Calculated properties

[r2SCAN ΔSCF on HSE06 geometries] SiO2 on Si(001), Si atom (bonded to 3 O at 1.61 to 1.62 Å and 1 B at 2.09 Å; bonded to the added B; 0.3 Å into the Si from the interface) at a Si dangling bond (backed by three Si, a model of the Pb1 centre) with B in place of the Si (charge 0; 1.1 Å into the Si from the interface) in a stack (remark: atoms' shifts narrowly missed their lab check; one small model of the interface; the frozen core made Si's shifts 12% too large in test molecules): Si 2p BE shift vs. the same atom without the defect = -0.12 eV
[hybrid DFT (HSE06)] Si4O5N2 on Si(001), Si atom (bonded to 4 Si at 2.37 to 2.43 Å; 2.9 Å from the defect's centre; 2.1 Å into the Si from the interface) at interstitial H (charge -1; 1.0 Å into the Si from the interface) in a stack (remark: one small model of the interface; a bond of the stack has broken): net charge on Si from ground-state IAO population analysis = -0.07 e
[r2SCAN+rVV10] hydroxylated (001)-oriented monoclinic HfO2 surface with 7.6 × 10¹⁴ bridging OH/cm², band of the bend of OH bonded to two Hf (the highest in wavenumber of 4 such; one mode per cell) at the reacting site after the step O-H* + MoO2Cl2 → O-MoO2Cl* + HCl, 1.1 nm² per periodic cell (remark: not checked against measurements; the product may have lower forms): I_IR per cell (E ⊥ surface) = 0.1 km/mol
[RPBE] zirconium monocarbide (ZrC) [Fm-3m]: lattice constant a = 4.734 angstrom; vs experimental value: a = 4.68 Å (fcc)
[DFT (r2SCAN)] O_i defect in amorphous In-Ga oxide, cation ratio In:Ga = 1:5, at a site where it rests at charge 0 as a peroxide ion, with O bonded to Ga at 1.87 Å, Ga at 2.12 Å, and O bonded to Ga at 1.89 Å, Fermi level at the conduction band minimum, against ½O2 (remark: a learned potential made the glass; not checked against measurements, and a related check on crystals missed; one site in one model): formation energy at charge 0 = 1.05 eV
[r2SCAN with semicore states] amorphous oxide with a metal composition of In:Ga:Zn = 2:3:1, Zn atom (bonded to 4 O at 1.92 to 2.11 Å), defect-free quenched configuration #8 (remark: such values missed their lab check; a learned potential made the glass): ⁶⁷Zn NQCC (C_Q) = -25.0 MHz
[RPBE//r2SCAN+rVV10] bare Ti-terminated TiN(111), etch step O3(g) → 3 O (each on 3 Ti) (O3 breaking its O-O bond), 0.93 nm² slab cell (remark: not checked against measurements; its electronic state is in doubt; r2SCAN+rVV10's magnetism here may be an artefact): energy of reaction, separated reactants to product = -15.58 eV
[r2SCAN+rVV10//rev-vdW-DF2] adsorbed CCOH → adsorbed CCO + adsorbed H on η2-CuAl(001) with Al/Cu termination, lattice axes labelled so that b < c < a (remark: the same calculation in rev-vdW-DF2 missed its lab check): transition-state energy relative to the adsorbed reactant = 0.77 eV
[rev-vdW-DF2] interstitial F in the subsurface of Si-terminated PtSi(011), axes b < a < c, weakest-bound F of an adlayer of 10.1 atoms/nm² (8 per cell) moved below the surface to its most stable site 2.37 to 4.73 Å deep, other F atoms left on the surface (remark: this method missed its lab check on pure metals; the layer reconstructs the surface, and other reconstructions may be lower; metastable, as a structure with a displaced host atom lies lower; reference state: metastable, as a structure with a displaced host atom lies lower): energy with respect to surface-adsorbed F = 3.75 eV
[RPBE] Zn transport along the coincidence interface of Cu(111) with α-Al2O3(0001), Al-terminated, near-coincidence 13:4 cell, rotated through 13.9°, Al2O3 layer under -4.2% and -4.2% in-plane strain (remark: the same calculation in r2SCAN missed its lab check; an idealized interface; metastable, as the host can rebuild around the defect; the cell's two interfaces act on each other across the thin layer): Zn–V pair migration energy along [-101] (Cu sites) = 1.39 eV, Zn–V pair migration energy along [1-21] (Cu sites) = 1.39 eV, migration activation energy E_m of interstitial(cy) Zn parallel to [-101] = 0.65 eV, migration activation energy E_m of interstitial(cy) Zn parallel to [1-21] = 0.65 eV
[PBE0-D3(BJ)/SMD//B3LYP-D4] the aqueous cleavage of the Si-O bond of Si(OH)3-OAs(OH)2 (a cluster model of arsenic-doped oxide) by H3PO4 with H3O⁺, 3 further explicit waters, etchant at 1 mol/L, its parts already together, an alternative to the lowest path found, associative path (remark: this method missed its lab check; a structure keeps a stray imaginary mode): Δ‡G at 25 °C (greatest increase from the reactants or any preceding local minimum) = 57.1 kJ mol⁻¹
[r2SCAN ΔSCF] β-Ga2O3 [C2/m], Li on Ga's site next to N on O's site, charge +3, on the O site with 3 Ga at 1.84 to 1.94 Å and the Ga site with 4 O at 1.84 to 1.87 Å, atom: Li with 4 O at 1.73 to 1.96 Å, 2 Ga at 2.35 to 2.57 Å and 1 N at 2.36 Å, part of the defect (remark: such values missed their lab check, which had only other elements): Li 1s binding energy minus that of lithium substituting for gallium in charge state -2 = 2.49 eV, initial-state contribution to the Li 1s core-level shift relative to substitutional Li on the Ga site in charge state -2 = 2.85 eV, core-hole screening contribution to the Li 1s binding-energy shift with respect to substitutional Li_Ga with charge -2 = -0.36 eV